First-principles data

Task: estimate the r2SCAN+rVV10 result for PdHf (space group P4/nmm) ((110) biaxial strain, ε_∥ = +3%, ε_⊥ = 0).
Answer: calculated band gap 0.00 eV

Q: What does HSE06 give for PbNiBiF (space group P4/nmm) (+1.5% uniaxial strain along [001])?
A: The calculated band gap is 0.00 eV.

Q: What does HSE06 give for Cd₂Pt₃Fe (space group P4/mmm)?
A: The calculated band gap is 0.00 eV.

Q: What does rev-vdW-DF2 give for W4Se5Te3 (space group P3m1) (+1% biaxial strain in the (0001) plane)?
A: The calculated band gap is 0.00 eV.

Task: estimate the v2-sregTM result for Ga₄V₈BC₃ (space group R3m) (biaxial ε_∥ = +0.8%, (0001) plane).
Answer: calculated band gap 0.00 eV

Task: estimate the BEEF-vdW result for AlGeTaO6 (space group P42nm) (+3% uniaxial strain along [001]).
Answer: calculated band gap 2.03 eV

Q: What does HSE06 give for LuSb₂O₄Cl (space group P4/mmm)?
A: The calculated band gap is 1.69 eV.

Q: What does HSE06 give for Ti3TaSn2 (space group P-3m1)?
A: The calculated band gap is 0.00 eV.

Task: estimate the HSE06 result for MgCu₂Sr₂O₂Se₂ (space group I4/mmm) (at a pressure of 4 GPa).
Answer: calculated band gap 2.68 eV

Q: What does r2SCAN give for CaLaSn4 (space group F-43m)?
A: The calculated band gap is 0.00 eV.

Q: What does optB88-vdW give for ZrSeTe (space group P3m1) (+2.4% biaxial strain in the (0001) plane, other dimensions held)?
A: The calculated band gap is 0.00 eV.

Task: estimate the PBEsol result for rock-salt lithium chloride.
Answer: calculated band gap 6.37 eV
Experimentally, it has a band gap of 9.33 eV.

Q: What does DD-r2SCANH give for LuAgS2 (space group I41md)?
A: The calculated band gap is 2.20 eV.

Q: What does HSE06 give for ordered GeSe₀.₅Te₀.₅ (space group Cm)?
A: The calculated band gap is 0.95 eV.

Task: estimate the r2SCAN-L result for CuNiLaNaAs₂ (space group P6̄m2) (biaxial ε_∥ = +0.8%, (0001) plane).
Answer: calculated band gap 0.00 eV

Q: What does rVV10 give for RuCr₂ (space group P3̄m1) (remark: doubtful)?
A: The calculated band gap is 0.00 eV.